Simulation summary

Formula  Case  Theory  Remark  Result
Ca-Ti co-doped wurtzite AlN with 12.5% Ca and 12.5% Ti on the cation sites  unstressed, disorder represented by a single Al36Ca6Ti6N48 quasirandom cell  r2SCAN+rVV10  -  mean Born effective charge of Al, ⊥ c 2.63 e; mean Born dynamical charge of Al along [0001] or [001] (c axis) 2.76 e; mean Born effective charge of Ti, ⊥ c 3.40 e; mean Born dynamical charge of Ti along [0001] or [001] (c axis) 3.64 e; mean Born effective charge of Ca, ⊥ c 2.15 e; mean Born dynamical charge of Ca along [0001] or [001] (c axis) 2.26 e
wurtzite AlN with Li on 16.7% of the cation sites and Ta on 16.7% of the cation sites  stress-free, one quasi-random Al32Li8Ta8N48 cell  r2SCAN+rVV10  -  mean Born effective charge of Al, ⊥ c 2.65 e; mean Born dynamical charge of Al along [0001] or [001] (c axis) 2.88 e; mean Born effective charge of Li, ⊥ c 0.91 e; mean Born dynamical charge of Li along [0001] or [001] (c axis) 0.99 e; mean Born effective charge of Ta, ⊥ c 4.23 e; mean Born dynamical charge of Ta along [0001] or [001] (c axis) 5.38 e
w-AlN:Cr with Cr at 8.33% of cation sites  unstressed, disorder represented by a single Al44Cr4N48 quasirandom cell  r2SCAN+rVV10  the cell is held, and may deform if free  mean Born effective charge of Al, ⊥ c 2.58 e; mean Born dynamical charge of Al along [0001] or [001] (c axis) 2.73 e; mean Born effective charge of Cr, ⊥ c 2.29 e; mean Born dynamical charge of Cr along [0001] or [001] (c axis) 2.22 e; mean Born effective charge of N, ⊥ c -2.56 e; mean Born dynamical charge of N along [0001] or [001] (c axis) -2.69 e
HfO2:(Al,V) in the polar Pca2₁ phase, on 3.12% and 3.12% of cation sites respectively  unstressed, disorder represented by a single Hf30AlVO64 quasirandom cell  r2SCAN+rVV10  -  mean Born effective charge on Al atoms 3.51 e; mean Born effective charge on Hf atoms 5.21 e; mean Born effective charge on V atoms 5.66 e; mean Born effective charge on O atoms -2.59 e
wurtzite AlN with Y on 8.33% of the cation sites, with the dopants confined to every second basal plane  stress-free, Al44Y4N48 cell  r2SCAN+rVV10  -  mean Born effective charge of Al, ⊥ c 2.56 e; mean Born dynamical charge of Al along [0001] or [001] (c axis) 2.68 e; mean Born effective charge of Y, ⊥ c 3.23 e; mean Born dynamical charge of Y along [0001] or [001] (c axis) 3.35 e; mean Born effective charge of N, ⊥ c -2.61 e; mean Born dynamical charge of N along [0001] or [001] (c axis) -2.73 e
Mg-Hf co-doped wurtzite Al0.67Sc0.33N with 2.08% Mg and 2.08% Hf on the cation sites  unstressed, disorder represented by a single Al30Sc16HfMgN48 quasirandom cell  r2SCAN+rVV10  -  mean Born effective charge of Al, ⊥ c 2.64 e; mean Born dynamical charge of Al along [0001] or [001] (c axis) 2.77 e; mean Born effective charge of Sc, ⊥ c 2.99 e; mean Born dynamical charge of Sc along [0001] or [001] (c axis) 3.25 e; mean Born effective charge of Mg, ⊥ c 1.83 e; mean Born dynamical charge of Mg along [0001] or [001] (c axis) 1.92 e
tetragonal (P42/nmc) HfO2 with Al on 6.25% of the cation sites and compensating vacancies on 1.56% of the O sites  clamped to the polar phase's (001) plane at -1% biaxial strain, in its own lowest orientation, one quasi-random Hf30Al2O63 cell  r2SCAN+rVV10  the tetragonal cell is distorted, and is tetragonal only on average  mean Born effective charge on Al atoms 3.09 e; mean Born effective charge on Hf atoms 5.18 e; mean Born effective charge on O atoms -2.56 e
wurtzite AlN:Sc with 33.3% cation substitution and Sc columns running along the c axis  unstrained Al32Sc16N48 supercell  r2SCAN+rVV10  -  mean Born effective charge of Al, ⊥ c 2.65 e; mean Born dynamical charge of Al along [0001] or [001] (c axis) 2.67 e; mean Born effective charge of Sc, ⊥ c 3.02 e; mean Born dynamical charge of Sc along [0001] or [001] (c axis) 3.29 e; mean Born effective charge of N, ⊥ c -2.77 e; mean Born dynamical charge of N along [0001] or [001] (c axis) -2.88 e